Simulation summary

compound; functional; shortest adsorbate-to-substrate C–Pt bond distance [Å]; largest C-N bond length inside the adsorbate [Å]; carbon–hydrogen bond length in the adsorbate [Å]
CHNC adsorbed on Pt(111); rev-vdW-DF2; 1.99; 1.36; 1.10